With PET-OMat-S (machine-learned potential), we obtain for A15 V3Ga in Pm-3n ((001) plane strained biaxially by +2%, remaining dimensions unchanged) an energy relative to the unstrained cell of 9.495 meV/atom and a mean in-plane stress, positive in tension of 5.415 GPa.